DFT results

low-density amorphous structure of InGaZnO₄ at 4.75 grams per cubic centimetre, In atom (bonded to 6 O at 2.10 to 2.65 Å), melt-quench model no. 2, without defects by DFT (r2SCAN) (remark: such values missed their lab check, which had only other elements; a learned potential made the glass) => quadrupole coupling C_Q of ¹¹⁵In 301 MHz, field-gradient asymmetry η 0.46
amorphous phase of In-Ga-Zn-O with 4:1:1 cation stoichiometry, In atom (bonded to 5 O; 3.00 Å from the defect) at an O vacancy holding one H (charge -1; as H on metal; the missing O was bonded to 4 In; nearest metals Ga at 1.7 Å, In at 1.7 Å, In at 1.8 Å, In at 3.2 Å and Zn at 3.6 Å) by LAK on r2SCAN geometries (remark: such values missed their lab check, which had only other elements; a learned potential made the glass; it may ionize in a larger cell; metals trap two of the electrons, and in HSE06 such forms are almost never as stable as charge +1; the sign means little, as η is near 1) => quadrupole coupling C_Q of ¹¹⁵In -376 MHz